## 4H-carborundum, Nb-for-C substitution, at the 2a Wyckoff position with 4 Si nearest neighbours, average distance 1.89 Å
HSE06 results
distance from the Nb atom to its nearest neighbour, C (charge +3): 2.23 Å
displacement of the Nb atom from the lattice site (charge +3): 1.03 Å
distance from the Nb atom to its nearest neighbour, C (charge +2): 2.28 Å
displacement of the Nb atom from the lattice site (charge +2): 0.96 Å
distance from the Nb atom to its nearest neighbour, C (charge +1): 2.28 Å
displacement of the Nb atom from the lattice site (charge +1): 0.97 Å